Computed values

optB88-vdW gives ZnPbTe2 (P4/mmm) an elastic constant C13 of 16.03 GPa, an elastic constant C33 of 106.1 GPa, an elastic constant C44 of 13.44 GPa, a Poisson's ratio (Hill average) of 0.292, a longitudinal speed of sound in a polycrystal of 3.268 km/s and a transverse speed of sound in a polycrystal of 1.770 km/s.

DFT (LDA) gives Co4Ga (I4/m) an elastic constant C13 of 196.2 GPa, an elastic constant C33 of 306.4 GPa, an elastic constant C44 of 131.2 GPa, a largest spin moment on one atom of 1.209 μB, a magnetocrystalline anisotropy (positive for an easy axis) of 0.075 meV/atom and a magnetocrystalline anisotropy per volume (positive for an easy axis) of 1.143 MJ/m³.

DFT (r2SCAN) gives ZrCa2O2Se2 (I4/mmm, No. 139) an elastic constant C13 of 30.18 GPa, an elastic constant C33 of 98.61 GPa, an elastic constant C44 of 40.15 GPa, a Poisson's ratio (Hill average) of 0.224, a longitudinal speed of sound in a polycrystal of 5.930 km/s and a transverse speed of sound in a polycrystal of 3.538 km/s.

hybrid DFT (HSE06) gives SnNiAu2 (P4/mmm, No. 123) an elastic constant C13 of 117.0 GPa, an elastic constant C33 of 153.1 GPa, an elastic constant C44 of 15.45 GPa, a Poisson's ratio (Hill average) of 0.436, a longitudinal speed of sound in a polycrystal of 3.373 km/s and a transverse speed of sound in a polycrystal of 1.134 km/s.

DFT (r2SCAN) gives MgCd3SeTe3 (P3m1) an elastic constant C13 of 28.83 GPa, an elastic constant C33 of 70.10 GPa, an elastic constant C44 of 11.65 GPa, a Poisson's ratio (Hill average) of 0.352, a longitudinal speed of sound in a polycrystal of 3.421 km/s and a transverse speed of sound in a polycrystal of 1.634 km/s.

DFT (r2SCAN) predicts that Hg2BeMgTe4 (P3m1, No. 156) has an elastic constant C13 of 27.35 GPa, an elastic constant C33 of 86.80 GPa, an elastic constant C44 of 12.92 GPa, a Poisson's ratio (Hill average) of 0.339, a longitudinal speed of sound in a polycrystal of 3.182 km/s and a transverse speed of sound in a polycrystal of 1.570 km/s.

DFT (r2SCAN) gives AuCa2O2I (R-3m, No. 166) an elastic constant C13 of 31.26 GPa, an elastic constant C33 of 108.0 GPa, an elastic constant C44 of 15.40 GPa, a Poisson's ratio (Hill average) of 0.324, a longitudinal speed of sound in a polycrystal of 3.990 km/s and a transverse speed of sound in a polycrystal of 2.037 km/s.

DFT-PBEsol predicts that kesterite ZnCu2GeS4 (I-4, No. 82) has an elastic constant C13 of 70.82 GPa, an elastic constant C33 of 116.4 GPa, an elastic constant C44 of 50.73 GPa, a Poisson's ratio (Hill average) of 0.312, a longitudinal speed of sound in a polycrystal of 5.483 km/s and a transverse speed of sound in a polycrystal of 2.867 km/s.

DFT-PBEsol predicts that ZnCd2Se2Te (P3m1, No. 156) has an elastic constant C13 of 34.78 GPa, an elastic constant C33 of 87.56 GPa, an elastic constant C44 of 15.31 GPa, a median energy of the optical transitions of 4.346 eV, a Poisson's ratio (Hill average) of 0.344 and a longitudinal speed of sound in a polycrystal of 3.659 km/s.

DFT-PBEsol predicts that AlFeHf2 (P4/mmm, No. 123) has an elastic constant C13 of 121.3 GPa, an elastic constant C33 of 143.7 GPa, an elastic constant C44 of 46.07 GPa, a largest spin moment on one atom of 1.158 μB, a magnetocrystalline anisotropy (positive for an easy axis) of -0.031 meV/atom and a magnetocrystalline anisotropy per volume (positive for an easy axis) of -0.297 MJ/m³.

DFT-PBEsol predicts that Al3Co4Ni2 (P-3m1, No. 164) has an elastic constant C13 of 86.13 GPa, an elastic constant C33 of 399.0 GPa, an elastic constant C44 of 46.63 GPa, a largest spin moment on one atom of 1.001 μB, a Poisson's ratio (Hill average) of 0.377 and a longitudinal speed of sound in a polycrystal of 5.940 km/s.

DFT (r2SCAN) gives Ga3Al2As2Sb3 (I-4m2) an elastic constant C13 of 43.46 GPa, an elastic constant C33 of 96.03 GPa, an elastic constant C44 of 45.24 GPa, a Poisson's ratio (Hill average) of 0.248, a Vickers hardness (empirical estimate) of 5.596 GPa and a longitudinal speed of sound in a polycrystal of 4.762 km/s.

DFT-PBEsol gives AlGa2As2P (P3m1, No. 156) an elastic constant C13 of 33.89 GPa, an elastic constant C33 of 163.7 GPa, an elastic constant C44 of 35.07 GPa, a Poisson's ratio (Hill average) of 0.257, a Vickers hardness (empirical estimate) of 6.591 GPa and a longitudinal speed of sound in a polycrystal of 5.511 km/s.

SG4 predicts that Ac2NOCl (P3m1, No. 156) has an elastic constant C13 of 36.23 GPa, an elastic constant C33 of 72.39 GPa, an elastic constant C44 of 30.22 GPa, a Poisson's ratio (Hill average) of 0.306, a longitudinal speed of sound in a polycrystal of 3.646 km/s and a transverse speed of sound in a polycrystal of 1.928 km/s.

DFT (r2SCAN) gives Mn8CrVAl6 (I4/mmm, No. 139) (remark: doubtful) an elastic constant C13 of 69.40 GPa, an elastic constant C33 of 115.4 GPa, an elastic constant C44 of 115.9 GPa, a largest spin moment on one atom of 3.489 μB, a Poisson's ratio (Hill average) of 0.203 and a longitudinal speed of sound in a polycrystal of 5.768 km/s.

GAM predicts that PdMoTiHf (P4mm, No. 99) has an elastic constant C13 of 101.0 GPa, an elastic constant C33 of 237.9 GPa, an elastic constant C44 of 74.61 GPa, a Poisson's ratio (Hill average) of 0.293, a longitudinal speed of sound in a polycrystal of 4.908 km/s and a transverse speed of sound in a polycrystal of 2.654 km/s.